Crystal  Space group  Case  Functional  Remark  Result
YSbS3  P21/m  Sn on Sb's site, in the growth that favours it most  r2SCAN+rVV10 with HSE06 band edges  -  defect formation energy of the +1 charge state for E_F at the valence band edge 0.39 eV; defect formation energy of the 0 charge state for E_F at the valence band edge 0.58 eV; defect formation energy of the -1 charge state for E_F at the valence band edge 0.94 eV
cubic zinc beryllium telluride (Zn3BeTe4)  P-43m  zinc-on-tellurium antisite  r2SCAN+rVV10 with HSE06 band edges  -  free-to-bound emission linewidth at room temperature (electron capture in charge state 0) 0.33 eV
gallium(III) arsenide  -  complex of boron at the gallium position and selenium at the arsenic position  HSE  -  total magnetic moment in charge state +1 0 μB
monoclinic BaPdP2O8  C2/m  interstitial hydrogen  r2SCAN with HSE06 band edges  further charges may be stable  zero-phonon line (ZPL) for hole capture at q = 0 1.51 eV; relaxation energy E_rel (hole capture, initial charge 0) 0.65 eV; mean phonon energy ħω for hole capture at q = 0 87 meV; lower bound on the Huang–Rhys factor S for hole capture in charge state 0 7.4; crossing-point barrier for nonradiative multiphonon hole capture by the center in charge state 0 0.29 eV; PL peak position for radiative hole capture by the 0 charge state 0.87 eV